{"formula": "(111) face of bare copper", "case": "ordered monolayer of the phosphonic acid C11H25O3P (R-PO(OH)2 → RPO3H* + ½ H2, R = undecyl), 5.21 molecules per nm², 2 per cell", "xc": "r2SCAN+rVV10 on rev-vdW-DF2 geometries", "remark": "this kind of calculation missed its lab check; such changes were mostly too negative", "work function change upon coating [eV]": -1.12}
{"formula": "H/Si(111) (1 ML, on-top sites)", "case": "ordered monolayer of the alkyne C14H26 (Si-H* + R-C≡CH → Si-CH=CHR*, R = dodecyl), 5.21 molecules per nm², 2 per cell", "xc": "rev-vdW-DF2", "remark": "this kind of calculation missed its lab check; such changes were mostly too negative", "vacuum level shift ΔE_vac on coating, excluding band bending [eV]": -1.14}